Calculated properties

compound & system & theory & remark & O 1s binding energy shift without final-state effects, relative to the O average in the defect-free film [eV] & O 1s BE shift (initial state only, same atom, defective minus pristine) [eV] \\
\hline
amorphous In-Ga-Zn-O (In:Ga:Zn = 3:2:1) & O atom (bonded to 2 In and 2 Ga; 3.92 Å from the defect) at interstitial H (charge -1; as a hydroxyl; nearest metals Ga at 2.4 Å, Ga at 2.5 Å, In at 2.6 Å, In at 2.9 Å and Ga at 3.3 Å) & r²SCAN & not checked against measurements; a learned potential made the glass; metals trap two of the electrons, and in HSE06 such forms are almost never as stable as charge +1; without the cell's charged background, about 0.2 eV higher per unit of positive charge; with the core hole its sign may differ & 0.41 & 0.07 \\
amorphous Ga-Zn mixed oxide with a molar Ga-to-Zn ratio of 2:1 & O atom (bonded to 2 Ga and 1 Zn; 3.03 Å from the defect) at an O vacancy (charge 0; the missing O was bonded to 2 Ga and 1 Zn; nearest metals Ga at 1.5 Å, Ga at 1.5 Å, Zn at 2.3 Å, Ga at 2.9 Å and Ga at 3.3 Å) & r²SCAN & not checked against measurements; a learned potential made the glass; with the core hole its sign may differ & -0.17 & 0.02 \\